First-principles data

compound  system  method  remark  quadrupole coupling C_Q of ⁶⁷Zn [MHz]
low-density amorphous InGaZnO4 (5.53 g/cm³)  Zn atom (bonded to 5 O at 1.92 to 2.30 Å), pristine, quenched model 5  r2SCAN with semicore states  such values missed their lab check; a learned potential made the glass  17.0